DFT results

gas-phase ion-pair formation e⁻ + HfCl3(NMe2) → HfCl3⁺ + NMe2⁻ + e⁻ by B2GP-PLYP-D3(BJ)//ωB97X-D3(BJ) (remark: not checked against measurements) => thermochemical threshold energy at 0 K 11.62 eV
isolated neutral Si–Sn atom pair, lowest electronic state found, head-on collision, vs. center-of-mass energy by scalar-relativistic LDA (remark: not checked against measurements) => distance of closest approach (at 1 eV) 1.771 Å, distance of closest approach (at 3 eV) 1.691 Å, distance of closest approach (at 10 eV) 1.521 Å, distance of closest approach (at 30 eV) 1.292 Å, distance of closest approach (at 100 eV) 1.016 Å, distance of closest approach (at 300 eV) 0.788 Å
Ge(111) surface with each topmost Ge atom bonded to one H atom, etch step (*Ge)SiHF2 + HF(g) → *GeH + SiHF3(g) (HF breaking the last Si-Ge back bond), periodic slab with a lateral area of 1.25 nm² by r2SCAN+rVV10 (remark: its k-points omit Γ, so the gap may be too wide) => lowest unoccupied level of the slab (after the step, with any gaseous product gone, relative to vacuum) -3.20 eV
layer of N adatoms on the Si-terminated HfSi(210) surface (b < c < a setting), simulation cell of 1.07 nm² in the surface plane by optB88-vdW//rev-vdW-DF2 (remark: not checked against measurements; the surface itself rearranges; may be far too high, as forms that rebuild the surface were set aside) => mean formation energy per adsorbate (15.9 per nm², against N2(g)) -1.27 eV, mean formation energy per adsorbate (16.8 per nm², against N2(g)) -1.19 eV
lone Co adatom on Co(0001) strained biaxially by +3% by RPBE => distance to the nearest Co atom (at the easiest hop's saddle) 2.24 Å, height above the clean surface's outermost atom (at the easiest hop's saddle) 1.70 Å, Bader charge (at the easiest hop's saddle) 0.02 e, magnitude of its Hirshfeld spin moment (at the easiest hop's saddle) 2.18 μB
Ta in No. 229, Si substitutional (Si_Ta) by LAK + defect scattering theory => residual resistivity in the dilute limit 5.97 μΩ cm per at.%
hydroxylated wurtzite ZnO(0001) (5.6 bridging OH nm⁻²), reaction O-ZnEt* + O3 → O-Zn(OOOEt)* (oxidant's insertion; following O-H* + ZnEt2 → O-ZnEt* + C2H6; the grafted Zn is bonded to one O and one OH of the surface), 1.08 nm² slab cell by rev-vdW-DF2//r2SCAN+rVV10 (remark: not checked against measurements; one determinant describes ozone poorly; the polar slab has an unscreened field) => transition-state energy (relative to the separated reactants) -0.91 eV, reverse barrier 1.92 eV
amorphous Ga-Zn oxide (Ga:Zn = 1:5), O atom (neighbours Zn at 1.92 Å (which has 3 O), Zn at 1.93 Å (3 O), Zn at 1.93 Å (4 O), Zn at 2.28 Å (4 O); 3.29 Å from the defect) at an O vacancy (charge +1; the missing O was bonded to 4 Zn; nearest metals Zn at 1.8 Å, Zn at 2.3 Å, Zn at 2.5 Å, Zn at 2.7 Å and Zn at 3.1 Å) by LAK on r2SCAN geometries (remark: a learned potential made the glass; it may ionize in a larger cell; this form is never the stable one in HSE06) => net s spin on the atom (in its PAW sphere) 0.004 electrons, net p spin on the atom (in its PAW sphere) 0.034 electrons
SF6 adsorbed on the fluorinated m-ZrO2(-111) surface with a surface F density of 18.0 nm⁻², adsorbed as the whole molecule, 0.75 per square nanometre by HSE06-D3//r2SCAN+rVV10 (remark: not checked against measurements; the surface is metastable, as it has a lower form) => adsorption energy (negative if bound) -0.29 eV
the aqueous cleavage of the Si-O bond of SiF3-OSi(OH)3 (a cluster model of SiO2) by F⁻, 3 further explicit waters, etchant at 1 mol/L, an alternative to the lowest path found, associative path by r2SCAN-D4/SMD//B3LYP-D4 (remark: this method missed its lab check; rough, as a constrained structure stands in for a saddle) => Gibbs energy barrier at 25 °C (largest rise from the reactants or any minimum reached first) 45.6 kJ/mol
an extra Ag atom in amorphous Ta4N, relaxed from the largest voids, mean over sites by RPBE on r2SCAN geometries (remark: the same calculation in r2SCAN missed its lab check; a learned potential made the glass; other atoms move most in some hops; single hops understate the barrier to diffusion) => barrier of the easiest single hop 1.99 eV, solution energy at the easiest hop's saddle (against bulk Ag) 3.06 eV
polar orthorhombic (Pca21) HfO2 with Ti on 9.38% of the cation sites, zero stress, single Hf29Ti3O64 SQS, single domain, axis 1 ∥ long axis, axis 3 ∥ P (fluorite reference) by PBEsol (remark: not checked against measurements) => elastic constant C44 85 GPa, elastic constant C55 80 GPa, elastic constant C66 125 GPa